DFT results

Formula, Space group, Method, Remark, Result
Rb5AlMo4O16, No. 1, r2SCAN, -, E_f -2.31 eV atom⁻¹
ordered Cs2Se0.5S0.5, No. 123, r²SCAN+rVV10, -, K0 16 GPa
BaEuInNbO6, No. 216, r²SCAN shifted to the HSE06 gap, -, absorption threshold for vertical transitions at α = 10 μm⁻¹ 2.95 eV; optical absorption coefficient for vertical transitions at a wavelength of 589 nm 0.00 per μm; ideal solar conversion efficiency of a 0.5 micron thick PV cell without phonon-assisted absorption 5.9 %
Pd2AgAu5, No. 55, r2SCAN, -, Pd 4d partial density of states at the Fermi level per eV per Pd atom 0.23; Ag 4d partial density of states at the Fermi level per eV per Ag atom 0.065; Au 5d partial density of states at the Fermi level per eV per Au atom 0.12
ReOs3, P63/mmc, r2SCAN, -, colour parameter L* 77; a* value 1; yellowness (b*) -7; CIELAB chroma 7
Sr4CaMg3, No. 47, r2SCAN, "metallic, and in good metals electrons carry most of the heat", Pugh's ductility index (B/G) 2.13; compressional wave velocity 3.48 km/s; transverse wave speed cT 1.87 km/s; average elastic wave velocity vm 2.09 km/s; Debye characteristic temperature 182 K; amorphous limit of the lattice thermal conductivity 0.34 W m-1 K-1
Na4IrO4, No. 87, r2SCAN, -, basal-plane hole effective mass 4.7 m_e; c-axis hole effective mass 41 m_e
TlLa2CuS4, No. 63, r²SCAN+rVV10, -, electric field gradient Vzz at Cu -1.23 ×10²¹ V/m²; EFG asymmetry (Cu) 0.39; magnitude of CQ(Cu) 6.54 MHz; highest ν_NQR(Cu) 3.35 MHz
Y3Au4Ga2, No. 12, r2SCAN, -, mean Bader effective charge QB of Y 1.79 e; mean Bader effective charge QB of Au -1.33 e; mean Bader effective charge QB of Ga -0.04 e
HfTiAg, P4/nmm, r2SCAN, -, shortest Ti–Ti bond length 2.74 Å; shortest Ag–Ag bond length 2.88 Å; NN Hf–Ag separation 2.91 Å
HfCu2Au, No. 59, r2SCAN, -, ρλ along the worst axis 17.4 ×10⁻¹⁶ Ω m²
La5As4Se, No. 71, r²SCAN+rVV10, -, g(EF) 0.23 per eV per atom
Sc5HfZn4, P4/mmm, r2SCAN, -, ε2 at 3 eV excluding the intraband (Drude) term 11; ε2 at 5 eV excluding the intraband (Drude) term 6.4
BaCu2F6, P21/m, r2SCAN, -, magnetic moment per atom 0.00 Bohr magnetons per atom
Ni3Cu, No. 25, r2SCAN, -, unscreened free-carrier plasma energy ħω_p 6.15 eV; minimum unscreened ħω_p over polarizations 5.82 eV; localized surface plasmon resonance quality factor −ε1/ε2 at 633 nm 0.74; absorptance averaged over the solar spectrum in the opaque limit 28 %; luminous transmittance of a 10 nm thick film 23 %; hyperbolic bandwidth 0.00 eV
Na3LaMn3O3(AsO4)3, No. 176, r²SCAN+U, -, electron density-of-states effective mass 4.2 m_e; effective density of states for electrons at T = 300 K 2.2e+20 per cm³; separation between the lowest conduction band and the next one of the same spin 0.00 eV; energy of the opposite-spin conduction band minimum above the CBM 1.41 eV; hole effective mass 5.0 m_e; mh* (DOS) 4.2 m_e